Simulation summary

1. one adsorbed Rh atom at an A-type step (square microfacet) of Rh(111) with an alternating Rh–In step edge: RPBE (remark: the same calculation in r2SCAN+rVV10 missed its lab check on barriers; the added element's arrangement is assumed) diffusion barrier for hops on the terrace above the step 0.139 eV, diffusion barrier for hopping along the lower step edge 0.649 eV, Ea for step descent by hopping (initial state at the upper step edge) 0.806 eV, ES barrier for descent by hopping, E_saddle(step) − E_saddle(terrace) 0.653 eV, step-down diffusion barrier via atomic exchange, relative to the upper-edge site 0.199 eV, ES barrier for descent by exchange, E_saddle(step) − E_saddle(terrace) 0.047 eV
2. single Ir adatom at a B-type step on Ir(111) with Cu in every other edge site: RPBE (remark: the same calculation in r2SCAN+rVV10 missed its lab check on barriers; the adatom is metastable, as it's lower once it enters or rearranges the surface; the added element's arrangement is assumed) diffusion barrier for hops on the terrace above the step 0.439 eV, diffusion barrier for hopping along the lower step edge 0.618 eV, Ea for step descent by hopping (initial state at the upper step edge) 1.236 eV, ES barrier for descent by hopping, E_saddle(step) − E_saddle(terrace) 0.483 eV, step-down diffusion barrier via atomic exchange, relative to the upper-edge site 0.513 eV, ES barrier for descent by exchange, E_saddle(step) − E_saddle(terrace) -0.240 eV
3. single Ru adatom at a square-microfacet (A-type) step on Ru(0001) with Mg occupying every third site along its edge: DFT (PBEsol) (remark: the same calculation in r2SCAN+rVV10 missed its lab check on barriers; the adatom is metastable, as it's lower once it enters or rearranges the surface; the added element's arrangement is assumed) diffusion barrier for hops on the terrace above the step 0.897 eV, diffusion barrier for hopping along the lower step edge 1.790 eV, Ea for step descent by hopping (initial state at the upper step edge) 1.066 eV, ES barrier for descent by hopping, E_saddle(step) − E_saddle(terrace) 0.504 eV, step-down diffusion barrier via atomic exchange, relative to the upper-edge site 0.547 eV, ES barrier for descent by exchange, E_saddle(step) − E_saddle(terrace) -0.016 eV
4. single Cu adatom at a close-packed step on Cu(100) with In in every other edge site: r2SCAN+rVV10 (remark: this method missed its lab check on barriers; the adatom is metastable, as it's lower once it enters or rearranges the surface; it may sink or react before it hops; the added element's arrangement is assumed) diffusion barrier for hops on the terrace above the step 0.618 eV, diffusion barrier for hopping along the lower step edge 0.464 eV, ES barrier for descent by hopping, E_saddle(step) − E_saddle(terrace) 0.196 eV, step-down diffusion barrier via atomic exchange, relative to the upper-edge site 0.189 eV, ES barrier for descent by exchange, E_saddle(step) − E_saddle(terrace) -0.336 eV